{"compound": "Ru₂Al₃", "space_group": "I4/mmm, no. 139", "system": "v_{Al}, site with mult. 2, site symm. 4/mmm", "method": "RPBE + dilute-defect thermodynamics with r2SCAN vibrations", "remark": "the same calculation in r2SCAN missed its lab check on diffusion in compounds; uses lower magnetic states in which it wasn't relaxed", "log10 ceq (per lattice site) at 400 °C, stoichiometric composition": -24.0, "log10 of the equilibrium defect concentration per lattice site at 400 °C with 0.2 at.% excess Al": -28.4, "log10 of the equilibrium defect concentration per lattice site at 400 °C with 0.2 at.% excess Ru": -19.7}
{"compound": "anatase TiO₂", "system": "Fe_{Ti}, charge 0, spin 2, about D2d symmetry, nucleus: Ti with 6 O at 1.89 to 2.01 Å, 3.78 Å from the atom with the most spin, mean of 4 alike", "method": "r2SCAN on HSE06 geometries", "remark": "hardly checked against measurements for such a metal; in a test radical the isotropic part was over 25% off the all-electron value", "⁴⁷Ti isotropic hyperfine coupling constant [MHz]": -0.59, "dipolar hyperfine constant T for ⁴⁷Ti (A∥ = a_iso + 2T) [MHz]": -0.19}
{"compound": "3C-SiC", "system": "La_{Si}, RTA solution at 300 K, charge-neutral centers with 1 unpaired electron, N_def = 1×10^20 cm^-3", "method": "HSE06 (partly with r2SCAN force constants) + T-matrix and Boltzmann transport", "remark": "the same calculation in r2SCAN missed its lab check; leaves out scattering by the defect's spin or reorientation; may not be converged in the phonon mesh; from a small supercell, whose images affect the defect strongly", "50% accumulation frequency of the lattice thermal conductivity [THz]": 6.5, "phonon mean free path at 50% cumulative thermal conductivity [nm]": 86}
{"compound": "ZnO (wurtzite), Al content 12.5% of cation sites, compensating cation vacancies 6.25% of cation sites", "system": "fully relaxed, single Zn₃₉Al₆O₄₈ SQS", "method": "r2SCAN+rVV10", "effective CN of Zn": 3.9, "mean bond distance of Zn to its bonded neighbours [angstrom]": 1.961, "effective CN of Al": 4.0, "mean bond distance of Al to its bonded neighbours [angstrom]": 1.781, "effective CN of O": 3.6, "mean bond distance of O to its bonded neighbours [angstrom]": 1.924}
{"compound": "amorphous SiO2 with 4.1 OH per nm²", "system": "reaction APTES → SiC9H23NO3(H)* (in which the surface's O-H bond parts, with what it took from the surface in brackets; APTES = (3-aminopropyl)triethoxysilane), 1.45 nm² cell, gas at 10 Pa", "method": "transition-state theory on rev-vdW-DF2//r2SCAN+rVV10", "remark": "this method missed its lab check on sticking probabilities; no saddle was found; one patch of a glass that a learned potential made; the slab has a lower form", "log10 of the forward rate per site in s⁻¹ at 250 °C, ignoring the reverse reaction": 4.2}
{"compound": "formation of the HfF₂Cl⁺/F⁻ ion pair in electron collisions with free HfF₃Cl molecules", "method": "PBE0-D3(BJ)//ωB97X-D3(BJ)", "remark": "not checked against measurements", "minimum energy thermochemically required for the reaction at 0 K [eV]": 11.48}
{"compound": "pristine W(110)", "system": "ordered monolayer of the thiol C11H24OS (R-SH → RS* + ½ H2, R = 11-hydroxyundecyl), grafting density 3.54 molecules/nm², 1 per simulation cell", "method": "optB88-vdW on rev-vdW-DF2 geometries", "remark": "this kind of calculation missed its lab check; such changes were mostly too negative; noisy by about 0.05 eV", "work-function modification Δϕ due to the coating [eV]": -2.58}
{"compound": "SiH3 adsorbed on Si-terminated CoSi2(111) precovered with 16.1 Si per nm²", "system": "1.12 nm² cell", "method": "optB88-vdW//rev-vdW-DF2", "remark": "the same calculation in rev-vdW-DF2 missed its lab check on clean surfaces", "E_f (vs. SiH₄(g), H₂(g)) [eV]": -0.73, "adsorption energy difference from the bare surface (positive if weaker) [eV]": 0.08}
{"compound": "zinc blende BP", "space_group": "F4̄3m, no. 216", "system": "F_{P}, q = +1, S = 1/2, F relaxed off-site, no electron-phonon scattering", "method": "HSE06 (partly with r2SCAN force constants) + T-matrix and Boltzmann transport", "remark": "the same calculation in r2SCAN missed its lab check on dopants that give free carriers; leaves out scattering by the defect's spin or reorientation; rough, as it's largely extrapolated to long waves; from a small supercell, whose images affect the defect strongly", "phononic thermal conductivity at 300 K with 1 × 10²¹ defects per cubic centimetre [W/(m K)]": 43.3}
{"compound": "SiBCN glass (H atomic fraction 8%, model stoichiometry Si₂₈B₂₄N₅₄C₈H₁₀)", "system": "one CO2 molecule", "method": "PBE0-D3(BJ) on r2SCAN+rVV10 geometries", "remark": "not checked against measurements; the glass is a bond-switching model; for the intact gas, which may also react with the glass; may be too low, as a cell with no path isn't counted; in some cells the gas reacts beyond the saddle", "median permeation barrier over 3 cells (highest point on the lowest-barrier path through the glass, relative to the free gas) [eV]": 0.78, "activation energy for diffusion, from the most stable site to the top of the easiest path through the glass (median of 3 cells) [eV]": 1.28}
{"compound": "Ag_Al defect in the topmost plane of the Al-terminated (110) surface of Al₃Ta", "method": "BEEF-vdW on rescaled rev-vdW-DF2 geometries", "remark": "the same calculation in rev-vdW-DF2 missed its lab check on pure metals", "substitution energy E_sub (Ag on the Al site, elemental solid reference states) [eV]": 0.52, "impurity segregation energy, E(this site) − E(same site type 5.3 Å deep) [eV]": -0.65}
{"compound": "V_Si near the interface of a pseudomorphic Si₀.₇₅Ge₀.₂₅ epilayer on Si(001)", "system": "depth in Si₀.₇₅Ge₀.₂₅ = 7.6 Å relative to interface 1, first-shell neighbours 1×Ge, 3×Si", "method": "HSE06 hybrid DFT", "remark": "one site in one model; this method missed its lab check", "vertical charge transition level above the Si₀.₇₅Ge₀.₂₅ VBM (charge 0 → -1) [eV]": 0.72, "reorganisation energy released in charge state -1 after vertical charge transition from 0 [eV]": 0.15, "vertical charge transition level above the Si₀.₇₅Ge₀.₂₅ VBM (charge -1 → 0) [eV]": 0.38, "reorganisation energy released in charge state 0 after vertical charge transition from -1 [eV]": 0.19, "configuration coordinate displacement ΔQ for the 0/-1 transition [amu^½ Å]": 3.3}
{"compound": "amorphous HfO2 between TaN(001) electrodes with 4.8 more O per nm²", "system": "Hf atom (bonded to 8 O at 2.10 to 2.35 Å; 5.3 Å into the amorphous HfO2 from the electrode's outer plane) in a stack", "method": "r2SCAN meta-GGA", "remark": "one small model of the interface; the stack has a lower, rebuilt form", "q_Bader(Hf) in the ground state [e]": 2.66}
{"compound": "Mo(110)-(2×1) with 0.5 ML of O in threefold hollow sites", "system": "surface Mo atom (bonded to O and 10 Mo, and to Cl of the adsorbate; 1.1 Å below the adsorbate-free surface's top heavy atom; one of 2 alike) beside reacted Si(nPr)Cl3 (split into C3H7Cl2Si (on O) and Cl (on Mo)), at a coverage of 0.89/nm²", "method": "r2SCAN+rVV10", "remark": "other products may be lower", "length of the Mo–O bond [angstrom]": 2.07, "shortest Mo–Mo bond length [angstrom]": 2.61, "maximum Mo–Mo bond length [angstrom]": 3.23, "d(Mo–Cl_ads) [angstrom]": 2.64}
{"compound": "a-MoO₃ surface (4.1 OH nm⁻²) representing the native oxide of molybdenum", "system": "acetylacetone (enol) adsorbed, cell footprint 1.46 nm²", "method": "r2SCAN+rVV10", "remark": "not checked against measurements; a structure isn't fully relaxed; one patch of a glass that a learned potential made", "adsorption energy of the intact molecule, negative when bound [eV]": -1.12}
{"compound": "alpha-Al2O3", "space_group": "R-3c", "system": "vacancy of Al next to interstitial H, charge -2, C1 symmetry, local vibrational mode: the highest of 3, mainly a stretch of O-H", "method": "r2SCAN meta-GGA", "anharmonic fundamental wavenumber without mode coupling [1/cm]": 3161, "ν_anh(0→2) [1/cm]": 6084, "anharmonic v = 0 → 1 transition wavenumber on deuteration (H → D) [1/cm]": 2347, "ν(H)/ν(D) (anharmonic)": 1.347, "relative anharmonic correction to the harmonic frequency [%]": -6.5}
{"compound": "W–O bond cleavage in WO₂(OH)-OWO₂OH (a cluster model of WO₃) by Cl⁻ in aqueous solution", "system": "1 M etchant, 3 more waters treated explicitly, bond from the metal to the incoming group forms first", "method": "PBE0-D3(BJ)/SMD//B3LYP-D4", "remark": "this method missed its lab check; includes the metal's uptake of water; the metal may hold too few waters; forms with a further bridge, which can be much lower, were left out", "reactant-complex free energy at 25 °C, referenced to the free reactants [kJ mol⁻¹]": -34.1, "G_rel of the 1st TS (forming W–Cl bond, 25 °C, zero at separated reactants) [kJ mol⁻¹]": -11.3, "ΔG(INT1) at 25 °C relative to separated reactants (scissile bond intact, incoming non-water ligand coordinated to the metal) [kJ mol⁻¹]": -34.8, "ΔG(separated reactants → TS2) at 25 °C (H transfer) [kJ mol⁻¹]": -3.8, "free energy of intermediate 2, with the bond unbroken and a new non-aqua ligand on the metal centre, relative to the isolated reactants at 25 °C [kJ mol⁻¹]": -2.3, "free energy of the third transition state (W-O bond breaking) with respect to the isolated reactants at 25 °C [kJ mol⁻¹]": 4.4}
{"compound": "ZnInGaO₄", "space_group": "R3m, no. 160", "system": "V_O, ordered structure, O site coordinated by 1 Ga and 3 Zn, neutral charge state, directionally averaged", "method": "r2SCAN + T-matrix and Boltzmann transport", "remark": "this method missed its lab check; the real, disordered material conducts heat much less well; a lower structure may have been missed; this charge state may not be the stable one", "lattice thermal conductivity at 300 K for a defect concentration of 1 × 10¹⁷ cm⁻³ [W/(m K)]": 24.8, "lattice thermal conductivity at 300 K for a defect concentration of 1 × 10¹⁸ cm⁻³ [W/(m K)]": 24.6, "phonon contribution to the thermal conductivity at 300 K with 1 × 10¹⁹ defects per cm³ [W/(m K)]": 23.7, "lattice thermal conductivity at 300 K for a defect concentration of 1 × 10²⁰ cm⁻³ [W/(m K)]": 19.0, "phononic thermal conductivity at 300 K with 1 × 10²¹ defects per cubic centimetre [W/(m K)]": 10.8}
{"compound": "reaction AlH₃Cl(a) → AlH₂Cl(a) + H(a) on Al-terminated γ-TiAl(110)", "method": "r2SCAN+rVV10//rev-vdW-DF2", "remark": "the same calculation in rev-vdW-DF2 missed its lab check; a bond is so stretched that an adsorbate may be little more than its pieces; the slab's lower magnetic state isn't used", "transition-state energy relative to the adsorbed reactant [eV]": 0.13}
{"compound": "gas-phase dissociative ionization e⁻ + Ni(CO)3(SMe2) → Ni(CO)2(SMe2)⁺ + CO + 2 e⁻", "method": "ωB97M-V//ωB97X-D3(BJ)", "remark": "not checked against measurements; far from the other functionals; the double hybrid and the other functionals disagree", "minimum energy thermochemically required for the reaction at 0 K [eV]": 7.49}
{"compound": "CHC adsorbed on Rh(111) precovered with 3.0 I per nm²", "system": "1.01 nm² cell", "method": "optB88-vdW//rev-vdW-DF2", "remark": "the same calculation in rev-vdW-DF2 missed its lab check on clean surfaces", "E_f (vs. CH₄(g), H₂(g)) [eV]": 2.69, "adsorption energy difference from the bare surface (positive if weaker) [eV]": 0.12}
{"compound": "amorphous In-Ga-Zn oxide (In:Ga:Zn = 3:1:2)", "system": "O atom (bonded to 2 In and 1 Zn; to 2 In, 1 Ga and 1 Zn without the defect; 1.69 Å from the defect) at an O vacancy (charge +2; the missing O was bonded to 2 In and 2 Zn; nearest metals Zn at 1.9 Å, In at 2.2 Å, In at 2.3 Å, Zn at 2.5 Å and In at 3.6 Å)", "method": "LAK on r2SCAN geometries", "remark": "such values missed their lab check; a learned potential made the glass", "¹⁷O QCC (C_Q) [MHz]": -1.68}
{"compound": "a-In-Zn-O (cation ratio In:Zn = 1:2)", "system": "O atom (of a hydroxyl; neighbours Zn at 1.98 Å (which has 4 O), Zn at 2.12 Å (4 O), In at 2.57 Å (6 O); H at 0.973 Å; 0.97 Å from the defect) at interstitial H (charge -1; as a hydroxyl; nearest metals Zn at 2.5 Å, Zn at 2.5 Å, Zn at 2.7 Å, In at 2.9 Å and Zn at 3.1 Å)", "method": "LAK on r2SCAN geometries", "remark": "such values missed their lab check; a learned potential made the glass; it may ionize in a larger cell; metals trap two of the electrons, and in HSE06 such forms are almost never as stable as charge +1; includes a lasting rearrangement of the glass", "¹⁷O QCC (C_Q) [MHz]": -6.37, "electric-field-gradient (EFG) asymmetry η": 0.48}
{"compound": "amorphous mixed oxide of indium, gallium and zinc in the atomic proportions 5:1:3", "system": "O atom (bonded to 2 In and 2 Zn; 2.88 Å from the defect) at an O vacancy holding one H (charge -1; as H on metal; the missing O was bonded to 1 Ga and 2 Zn; nearest metals In at 1.6 Å, In at 1.8 Å, Zn at 1.9 Å, Zn at 3.5 Å and In at 3.6 Å)", "method": "r2SCAN meta-GGA", "remark": "such values missed their lab check; a learned potential made the glass; it may ionize in a larger cell; metals trap two of the electrons, and in HSE06 such forms are almost never as stable as charge +1", "¹⁷O QCC (C_Q) [MHz]": 1.92, "electric-field-gradient (EFG) asymmetry η": 0.30}
{"compound": "aqueous reaction in which the HO₂⁻ anion oxidizes the germanium–silicon bond of the SiGe model cluster Ge(SiH₃)(OH)₂-SiH₃", "system": "4 additional explicit water molecules, 1 M etchant, stepwise oxidation", "method": "r2SCAN-D4/SMD//B3LYP-D4", "remark": "this method missed its lab check; ωB97M-V's barriers for Ge and SiGe are far above those from measured etch rates", "Gibbs energy of activation at 25 °C taken as the largest increase from the reactants or any preceding minimum [kJ mol⁻¹]": 20.4, "log10 of the reaction rate per bond in 1/s from the Eyring equation at 25 °C with 1 M etchant": 9.2}
{"compound": "gas-phase negative ion formation via e⁻ + CH₂FCN → CHFCN + H⁻", "system": "parent molecule: fluoroacetonitrile", "method": "PBE0-D3(BJ)//ωB97X-D3(BJ)", "remark": "not checked against measurements", "minimum energy thermochemically required for the reaction at 0 K [eV]": 3.10}
{"compound": "Pd (single atom) / free-standing 1L h-BN with one V_N", "system": "saddle-point geometry for through-sheet diffusion", "method": "r2SCAN+rVV10", "out-of-plane position relative to the sheet centre plane [angstrom]": -0.36, "net atomic charge of Pd from Bader analysis [e]": -0.77, "Pd magnetic moment (Hirshfeld) [μB]": 0.10, "net spin magnetization [μB]": 1, "minimum Pd–B separation [angstrom]": 1.88, "sheet deformation energy [eV]": 3.40}
{"compound": "*CH₃N(CH)CH₂ → *CH₃N(CH)CH + *H over Ni(111)", "method": "r2SCAN+rVV10//rev-vdW-DF2", "remark": "the same calculation in rev-vdW-DF2 missed its lab check", "transition-state energy relative to the adsorbed reactant [eV]": 0.51}
{"compound": "(111) face of silicon with one hydrogen atom chemisorbed on each outermost atom", "system": "band of the antisymmetric Hf-Cl stretch of Cl bonded to Hf (2 modes per cell) at the reacting site after the step Si-H* + HfCl4 → Si-HfCl3* + HCl, cell covering 1.2 square nanometres", "method": "DFT (PBEsol)", "remark": "the product may have lower forms", "intensity-weighted mean harmonic frequency [1/cm]": 396}
{"compound": "bare Co(0001)", "system": "C atom (bonded to 3 H and Si; one of 3 alike) of intact adsorbed SiMe3Cl, coverage 1.19 per nm²", "method": "r2SCAN ΔSCF on r2SCAN+rVV10 geometries", "remark": "its lab check passed, but had no case like this; at best metastable, as a reacted form is lower; the hole is probably overscreened in this small cell", "binding energy Eb of the carbon 1s level with respect to the Fermi energy after calibration to one experimental line [eV]": 284.28}
{"compound": "gas-phase formation of CrH(O)₂Cl and SiH₃SiH₂Cl from CrO₂Cl₂ and Si₂H₆ via ligand exchange", "method": "ωB97M-V//ωB97X-D3(BJ)", "Eckart κ(T) for the highest transition state at T = 100 °C": 1, "Eckart κ(T) for the highest transition state at T = 200 °C": 1, "Eckart κ(T) for the highest transition state at T = 300 °C": 1, "Eckart κ(T) for the highest transition state at T = 400 °C": 1}
{"compound": "gaseous Pd(O2CH)", "system": "name: (formato)palladium", "method": "ωB97M-V//ωB97X-D3(BJ)", "Pd-centred 4d character of the orbital holding the additional electron in the structurally rearranged anion [%]": 74, "O-centred 2p character of the orbital holding the additional electron in the structurally rearranged anion [%]": 11, "Pd-centred 5s character of the orbital holding the additional electron in the structurally rearranged anion [%]": 8, "attached-electron orbital fraction outside the space of occupied free-atom shells at the rearranged anion geometry [%]": 6, "root-mean-square radius of the orbital occupied by the excess electron in the rearranged anion [angstrom]": 1.4}